Task: estimate the TASK result for the Ba2CuN2(100) surface [I4/mmm] (slab thickness = 4.0 Å).
Answer: work function φ 0.6 eV

Task: estimate the r2SCAN+rVV10 result for the (100) surface of Sc4Ge2O [I4/mmm] (10.3 Å film).
Answer: work function φ 3.4 eV